1. Ti2CN in #74: r²SCAN calculated band gap 0.00 eV
2. SrSbO2Cl in #63: r2SCAN+rVV10, without spin-orbit coupling, over all directions electron effective mass m* 0.81 mₑ
3. InSiO3 in P-31m: ensemble Monte Carlo (on r2SCAN's valleys corrected by HSE06) mean electron velocity over the first 50 nm of travel (E = 100 kV/cm) 1.22 10⁷ cm/s, electron drift velocity at 100 kV/cm 1.29 10⁷ cm/s
4. Pt3OsSc4 in #229: r²SCAN formation energy from the elements -1.12 eV/atom
5. TaMo2Be2 in P4/mbm, (211) surface: r²SCAN E_vac − E_F 4.38 eV
6. InCd2AgSe4 in #121: r²SCAN mean atomic volume 28.5 A^3/atom
7. NaCd3O4 in Cmmm: r²SCAN formation energy from the elements -1.20 eV/atom
8. GaHgSbTe in #160: r²SCAN G 22 GPa, E-modulus 58 GPa
9. InAsO3 in #160: r²SCAN G 25 GPa, E-modulus 69 GPa
10. CaLaMnSbO6 in Pc: r²SCAN G 64 GPa, E-modulus 167 GPa
11. Ba2H2O in #72: HSEsol, of the electrons alone, at long wavelengths optical birefringence 0.102, optical index n 1.806
12. B27 TiSi(110): r²SCAN E_vac − E_F 4.06 eV
13. Ba2ZnGe2OS6 in P-421m: r2SCAN+rVV10 formation energy from the elements -1.48 eV/atom
14. Ba3ZnO4 in Pnma, temperature: 300: r2SCAN+rVV10 lattice thermal conductivity along the c axis at 300 K (BTE, r2SCAN) 0.75 W m⁻¹ K⁻¹
15. Fe2B2O5 in P-1: r2SCAN+U G 42 GPa, E-modulus 115 GPa
16. beta-Y2Si2O7: HSE06 κ_ph at 300 K along the most thermally conductive direction, from the BTE at the HSE06 level 11.59 W m⁻¹ K⁻¹
17. AlSrLi4 in #191: r²SCAN density ρ 1.65 g/cm^3, energy relative to competing phases 40 meV atom⁻¹, cohesive energy per atom 2.00 eV/atom, DOS at the Fermi level 0.55 per eV per atom
18. CdAg2SiS4 in #7: HSE06, on the structure from r2SCAN high-frequency dielectric constant (HSE06) 5.36
19. Pd3Tl2S2 in R-3m: r2SCAN, from the Fermi surface mean intraband plasma frequency 2.86 eV
20. YKGeS4 in #4: HSE06 formation energy from the elements -1.40 eV/atom
21. PtAs in #194: r²SCAN density ρ 12.61 g/cm^3, energy relative to competing phases 192 meV atom⁻¹, cohesive energy per atom 4.53 eV/atom, DOS at the Fermi level 0.48 per eV per atom
22. HfGeTe4(010) in #36: r2SCAN+rVV10 surface formation energy 0.19 J/m^2
23. La2Ga2Sn3 in C2/m: r²SCAN mean atomic volume 27.5 A^3/atom
24. NaCl-type SrTe: the Bethe-Salpeter equation (on r2SCAN's bands, from G0W0's gap) calculated first bright exciton energy (based on the G0W0 gap) 3.91 eV
25. Sn4Pd6Sr in #187: GGA-PBEsol G 24 GPa, E-modulus 69 GPa
26. rock-salt InP: r2SCAN with the coupling to phonons Sommerfeld coefficient γ (r2SCAN, SOC-corrected where applicable) 5.54 mJ/(mol K²)
27. Al2S3 in #167: r²SCAN lattice thermal conductivity along the a axis at 300 K from the Boltzmann transport equation with r2SCAN 9.37 W m⁻¹ K⁻¹, b-axis κ_l at T = 300 K obtained by solving the BTE with the r²SCAN functional 9.37 W m⁻¹ K⁻¹, lattice thermal conductivity along the c axis at 300 K (BTE, r2SCAN) 12.79 W m⁻¹ K⁻¹, mean free path above which phonons carry half of the heat at 300 K (Boltzmann transport, r²SCAN) 22.9 nm, r2SCAN-BTE orientationally averaged lattice thermal conductivity at 300 K in the isotopically pure limit 10.59 W m⁻¹ K⁻¹, four-phonon contribution to the total scattering rate of heat-carrying phonons at 300 K (BTE, r2SCAN) 5.3 %
28. AlGeSe3 in #162: HSE06 calculated minimum vertical gap between the valence and conduction bands 2.52 eV
29. CaTeO3 in #4: r²SCAN maximum directional lattice thermal conductivity at 300 K from the Boltzmann transport equation with r2SCAN 1.27 W m⁻¹ K⁻¹
30. α-BaHfP2O8: r²SCAN density ρ 4.70 g/cm^3, energy relative to competing phases -15 meV atom⁻¹, cohesive energy per atom 6.26 eV/atom
31. VMnO4 in #63, temperature: 300: r²SCAN (remark: without scattering by spins) maximum directional lattice thermal conductivity at 300 K from the Boltzmann transport equation with r2SCAN 7.30 W m⁻¹ K⁻¹, r2SCAN-BTE orientationally averaged lattice thermal conductivity at 300 K in the isotopically pure limit 6.69 W m⁻¹ K⁻¹, lattice thermal conductivity along the a axis at 300 K from the Boltzmann transport equation with r2SCAN 7.30 W m⁻¹ K⁻¹, b-axis κ_l at T = 300 K obtained by solving the BTE with the r²SCAN functional 5.52 W m⁻¹ K⁻¹, lattice thermal conductivity along the c axis at 300 K (BTE, r2SCAN) 7.22 W m⁻¹ K⁻¹
32. Ni3CoSi8 in #221: r²SCAN G 86 GPa, E-modulus 221 GPa